DFT results

| Crystal | System | Method | Remark | Average absolute nuclear quadrupole coupling constant C_Q of ⁷¹Ga across all sites [MHz] | Mean absolute ⁷¹Ga quadrupolar coupling constant C_Q over the 19 sites coordinated by 4 O atoms [MHz] | Mean absolute ⁷¹Ga quadrupolar coupling constant C_Q over the 5 sites coordinated by 5 O atoms [MHz] |
|---|---|---|---|---|---|---|
| InGaZnO$_{4}$ in the amorphous phase | 24 Ga atoms, pristine structure from quench run 8 | LAK on r2SCAN geometries | such values missed their lab check; a learned potential made the glass | 17.1 | 16.2 | 20.3 |